Simulation summary

crystal & symmetry & theory & interband contribution to ε2 at 3 eV & interband contribution to ε2 at 5 eV \\
\hline
Zr6ZnAl & P4/mmm & DFT-r2SCAN & 16 & 6.0 \\